Crystal  Space group  System  Functional  Result
La2IrO5 (121)  I4/m, No. 87  O-terminated, with O and LaIrO beneath  DFT-r2SCAN  surface energy 0.71 J m-2
MgGa2F6  C2/c  (010) surface, ending in 2 F over 2 F and Mg, from the bulk band edges  DFT-HSE06  electron affinity χ 3.12 eV